Compound, Space group, Method, Result
WBi4Ag2O10, Pc, HSE06 with spin-orbit coupling, band gap with spin-orbit coupling in HSE06 2.12 eV; spin splitting at the valence edge in HSE06 1 meV; linear coefficient of the valence edge's spin splitting in HSE06 0.02 eV Å; share of Rashba's pattern in the valence edge's spins in HSE06 0.00 %; spin splitting at the conduction edge in HSE06 0.000 meV; linear coefficient of the conduction edge's spin splitting in HSE06 0.08 eV Å
Sn9W4S23, P3, HSE06 with spin-orbit coupling, band gap with spin-orbit coupling in HSE06 0.77 eV; spin splitting at the valence edge in HSE06 0.000 meV; linear coefficient of the valence edge's spin splitting in HSE06 0.00 eV Å; share of Rashba's pattern in the valence edge's spins in HSE06 0.00 %; spin splitting at the conduction edge in HSE06 0.000 meV; linear coefficient of the conduction edge's spin splitting in HSE06 0.02 eV Å
Pd3Na6TeS5, Cm, HSE06 with spin-orbit coupling, band gap with spin-orbit coupling in HSE06 0.77 eV; spin splitting at the valence edge in HSE06 261 meV; linear coefficient of the valence edge's spin splitting in HSE06 1.68 eV Å; share of Rashba's pattern in the valence edge's spins in HSE06 50 %; share of the valence edge's spins on one axis in HSE06 100 %; overall share of the valence edge's spins on one axis in HSE06 100 %
LaBi2Te4I, P63mc, HSE06 with spin-orbit coupling, band gap with spin-orbit coupling in HSE06 0.20 eV; spin splitting at the valence edge in HSE06 173 meV; linear coefficient of the valence edge's spin splitting in HSE06 2.10 eV Å; share of Rashba's pattern in the valence edge's spins in HSE06 100 %; share of the valence edge's spins on one axis in HSE06 50 %; overall share of the valence edge's spins on one axis in HSE06 50 %
TlBiC2O6, P21, HSE06 with spin-orbit coupling, band gap with spin-orbit coupling in HSE06 3.73 eV; spin splitting at the valence edge in HSE06 1 meV; linear coefficient of the valence edge's spin splitting in HSE06 0.04 eV Å; share of Rashba's pattern in the valence edge's spins in HSE06 0.00 %; spin splitting at the conduction edge in HSE06 394 meV; valley splitting of the valence edge in HSE06 0.000 meV
Ga2AgAsS2, P-4m2, HSE06 with spin-orbit coupling, band gap with spin-orbit coupling in HSE06 1.24 eV; spin splitting at the valence edge in HSE06 0.000 meV; linear coefficient of the valence edge's spin splitting in HSE06 0.03 eV Å; share of Rashba's pattern in the valence edge's spins in HSE06 0.00 %; spin splitting at the conduction edge in HSE06 0.000 meV; linear coefficient of the conduction edge's spin splitting in HSE06 0.09 eV Å
BiCdBaCs2As, Pmc21, HSE06 with spin-orbit coupling, band gap with spin-orbit coupling in HSE06 0.38 eV; spin splitting at the valence edge in HSE06 65 meV; linear coefficient of the valence edge's spin splitting in HSE06 1.99 eV Å; share of Rashba's pattern in the valence edge's spins in HSE06 50 %; share of the valence edge's spins on one axis in HSE06 100 %; overall share of the valence edge's spins on one axis in HSE06 100 %